{"formula": "La6PdAg", "sg": "#139", "xc": "r²SCAN", "elastic shear modulus [GPa]": 15.7, "tensile modulus [GPa]": 41.0, "transverse contraction ratio": 0.31, "density [g cm⁻³]": 6.79, "bulk modulus −V(∂P/∂V) [GPa]": 35.0, "universal elastic anisotropy (A_U)": 0.53}
{"formula": "FrSn2Cl5", "sg": "#140", "xc": "r2SCAN+rVV10 shifted to the HSE06 gap", "E_onset (direct absorption, α = 1/μm) [eV]": 3.93, "calculated absorption onset relative to the band gap [eV]": 0.08, "E_onset (direct absorption, α = 10/μm) [eV]": 4.03, "direct absorption coefficient at 589 nm [per μm]": 0.00, "ideal solar conversion efficiency of a 0.5 micron thick PV cell without phonon-assisted absorption [%]": 0.1}
{"formula": "BaZn2F6", "sg": "#162", "xc": "r2SCAN + SOC", "hole-band spin splitting [meV]": 0.00, "valence-band spin-splitting constant [eV Å]": 0.00, "spin-orbit-induced spin splitting in the conduction band [meV]": 0.00, "spin-splitting coefficient α for conduction electrons [eV Å]": 0.00}
{"formula": "Hf4Al11Si", "sg": "#47", "xc": "r²SCAN", "partial DOS of Hf 5d states at E_F per eV and Hf atom": 0.60, "partial DOS of Al 3p states at E_F per eV and Al atom": 0.13, "partial DOS of Si 3p states at E_F per eV and Si atom": 0.24}